Computed values

TASK gives interstitial H near the interface of amorphous Al2O3 on SnO(001) (0.0 Å into SnO from interface 1, bonded to 1 O in charge state +1 and to 1 Sn in charge state -1) (remark: one site in one model; one charge is only metastable; includes a wider rearrangement of the stack; the H stays a proton, with its electrons on the stack's own atoms; the same calculation in HSE06 missed its lab check) a thermodynamic charge-state transition energy (0/-1) from the valence band top of SnO of -0.01 eV.